DFT results

monoclinic CsS2AtO8 (C2/m) was studied in DFT-HSE06, where its computed minimum direct band gap equals 4.13 eV, its computed E_g (with SOC) equals 4.04 eV and its computed SOC-corrected minimum direct gap equals 4.24 eV.

Within DFT-r2SCAN, orthorhombic Au6ZrMg5 (Immm) is found to have a ΔH_f of -0.59 eV/atom.

Within DFT-r2SCAN, hexagonal GaMnCrC (P63mc) is found to have a Fermi-level DOS projected onto Cr 3d orbitals (per eV per Cr atom) of 0.64, a Fermi-level DOS projected onto Mn 3d orbitals (per eV per Mn atom) of 0.17, a Fermi-level DOS projected onto Ga 4s orbitals (per eV per Ga atom) of 0.031, a Fermi-level DOS projected onto Ga 4p orbitals (per eV per Ga atom) of 0.085 and a Fermi-level DOS projected onto C 2p orbitals (per eV per C atom) of 0.088.

HfZr5Ru6 (Immm) was studied in DFT-r2SCAN, where its average Bader volume of Hf equals 13.2 Å3, its average Bader volume of Zr equals 13.0 Å3 and its average Bader volume of Ru equals 21.5 Å3.

monoclinic NpSr3Na2S6 (C2/m) was studied in r2SCAN+rVV10, where its energy above hull (E_hull) equals 28 meV/atom, its atomisation energy per atom equals 4.70 eV/atom, its volumetric mass density equals 4.12 g/cm³ and its energy of formation including the spin-orbit interaction equals -2.073 eV/atom.

Within DFT-r2SCAN, TiNb2AuN (P4/mmm) is found to have a Ti-projected spin moment magnitude from a calculation with spin-orbit coupling of 0.31 μB.

Within r2SCAN+rVV10, triclinic C30H28Cl2N4O2Pt (P-1) is found to have a computed band-gap energy of 2.58 eV.

YRu (P63/mmc) was studied in DFT-r2SCAN, where its average partial charge on yttrium by Bader partitioning equals 1.59 e and its average partial charge on ruthenium by Bader partitioning equals -1.59 e.

Within DFT-r2SCAN, tetragonal Sn3Ba4O10 (I4/mmm) is found to have a pressure coefficient of the band gap dE_g/dP of 79.1 meV/GPa, a computed volumetric deformation potential of the energy gap of -10.6 eV, a computed direct-gap volume deformation potential a_V of -10.1 eV and an incompressibility K of 133 GPa.

Within r2SCAN+U, trigonal IrTiFeO6 (P-31c) is found to have a ΔH_f of -1.84 eV/atom.

Within DFT-r2SCAN, hexagonal GaTi6As2 (P-62m) is found to have an average volume per atom of 16.1 A^3/atom.

tetragonal NbK2OF5 (I4) was studied in DFT-r2SCAN, where its m_n* parallel to the (001) plane equals 28 m_e.